Simulation summary

At the B3LYP-D4/C-PCM with 12 explicit outer waters level, [Ba(C₆H₄O₂)(OH)(H₂O)₆]⁻ in aqueous solution (capped square antiprismatic, singlet, ligand bound by 2 phenolic O; ligand, in any protonation state: catecholate) shows a mean Ba–O(phenolic) bond length of 2.791 angstrom, an average Ba–O(hydroxide) bond length of 2.759 angstrom, an average Ba–OH₂ bond length of 2.979 angstrom, a no. of H-bonds donated to outer H₂O of 9 and a number of H-bonds accepted from outer-shell waters of 9.